Calculated properties

MoPt2Si3 (Pmc21), Sn substituting for Si (next to 1 Mo, 5 Pt and 2 Si), 1 in 12 by r²SCAN -> energy of substitution 1.1 eV
ZrSnS3Se (P1), In substituting for Sn (5-fold site), 1 in 4 by rVV10 -> energy of substitution 0.3 eV
monoclinic Hg3Zn3SeTe5 (Pm), Ga substitutional on Hg (site 3 of 3), 1 in 6 by HSE06 (remark: doubtful: it includes the strain energy of another functional's geometry) -> energy of substitution 0.6 eV
tetragonal Ti3TaRu2 (P4/mmm), Mo substitutional on Ta, 1 in 4 by PET-OMAD-S (machine-learned potential) -> energy of substitution -0.1 eV
tetragonal Si4CGe3 (I-42m), N substitutional on C, 1 in 8 by MS0 (remark: doubtful: it includes the strain energy of another functional's geometry) -> energy of substitution 0.1 eV
La3RuTe2 (I4/mmm), K substituting for La (6-fold site), 1 in 15 by MS-PBEl (remark: doubtful: it includes the strain energy of another functional's geometry) -> energy of substitution 1.8 eV
rhombohedral ZnWF6 (R-3), Cr substitutional on W, 1 in 4 by PBEsol -> energy of substitution -4.7 eV
orthorhombic Sc3Rh (Pnma), Lu substitutional on Sc (12-fold site), 1 in 24 by HSE06 -> energy of substitution 0.2 eV
monoclinic Mg2Cd2ZnTe5 (Cm), As substitutional on Te (site 1 of 5), 1 in 15 by r²SCAN -> energy of substitution 1.9 eV
trigonal Ga5AlP3As3 (P3m1), Sn substitutional on Ga (site 1 of 5), 1 in 15 by HSE06 (remark: doubtful) -> energy of substitution 2.1 eV
D03 Cu3Al, Ir substitutional on Al, 1 in 8 by HSE06 -> energy of substitution 1.4 eV
SrIn6Ga2 (P4/mmm), Ge substituting for Ga, 1 in 8 by PBEsol -> energy of substitution 0.1 eV
monoclinic In3PAsSb (Pm), Te substitutional on As (site 1 of 2), 1 in 4 by TM (remark: doubtful) -> energy of substitution 0.4 eV
orthorhombic Sc5In2AlN8 (C222), O substitutional on N (next to 1 Al, 1 In and 4 Sc), 1 in 16 by r²SCAN -> energy of substitution -2.3 eV
monoclinic CoVO4 (C2/m), Hf substitutional on vanadium, 1 in 6 by PBEsol -> energy of substitution -1.0 eV
SrMg2SnSi (I4mm), Sb substituting for Sn, 1 in 5 by r²SCAN+SOC -> energy of substitution -0.4 eV